At the HSE06 level, fluorine at an interstitial site in ferroelectric orthorhombic zirconia (remark: the guest may have taken a host atom's site; this charge state isn't settled) shows a nearest-neighbour F–Zr distance, charge state +2 of 2.19 Å.